## HfSe2 [P-3m1]
r2SCAN+rVV10 results
κ_L along the highest-κ direction at 300 K (r2SCAN, BTE): 11.35 W m-1 K-1

## Mg₈ZnN₆ [P6₃/mcm]
r2SCAN meta-GGA results
κ_L along the highest-κ direction at 300 K (r2SCAN, BTE): 8.43 W m-1 K-1